{"compound": "alpha-cristobalite GeO2", "space_group": "P41212", "method": "DD-r2SCANH", "calculated widest gap in the density of states around EF [eV]": 7.516, "calculated electronic gap between occupied and empty levels [eV]": 7.516, "lab value": "GeO2 (rutile, P42/mnm): band gap = 4.68 eV"}
{"compound": "ilmenite NiTiO3", "space_group": "R-3", "method": "PBEsol+DMFT", "remark": "not the ground state", "largest screened d-shell local moment in the paramagnetic phase [μB]": 1.855, "largest unscreened (instantaneous) d-shell local moment [μB]": 1.898}
{"compound": "Sn4ZnPd3La2", "space_group": "C222", "system": "substitutional Sb impurity at the Sn site (Sb_Sn) (site 1 of 3), 1 in 12", "method": "PBEsol", "unit-cell parameter a [Å]": 6.389, "b-axis length [Å]": 6.393, "unit-cell edge length c [Å]": 10.88, "⟨dNN⟩ (dopant site, 4-fold coordination) [Å]": 2.652, "ΔV/V (per-atom volumes) [%]": 0.214}
{"compound": "zircon-type scandium vanadate", "space_group": "I41/amd", "system": "substitutional Pt impurity at the Sc site (Pt_Sc), 1 in 6", "method": "r2SCAN+D3(BJ)-ATM", "remark": "doubtful: it includes the strain energy of another functional's geometry", "energy of substitution [eV]": 11.12}
{"compound": "Al2CuCoRu2", "space_group": "P4/mmm", "system": "(110)-oriented surface, 8.2 Å film", "method": "r2SCAN+rVV10", "density of states within about 0.2 eV of the Fermi energy [states/eV per atom]": 0.919}
{"compound": "Au4Yb", "space_group": "C2/m", "system": "substitutional Li impurity at the Au site (Li_Au), 1 in 24", "method": "PBEsol", "energy of substitution [eV]": -0.45}
{"compound": "Zr7Sc", "space_group": "Immm", "method": "N12", "remark": "doubtful: it includes the strain energy of another functional's geometry", "formation energy [eV per atom]": 0.02}
{"compound": "Sn7CdO8", "space_group": "Pmm2", "system": "neutral Sn vacancy (V_Sn) (site 3 of 4), 32-atom cell, from the pure elements", "method": "r2SCAN", "remark": "doubtful: it includes the strain energy of another functional's geometry", "ΔEf [eV]": 1.94}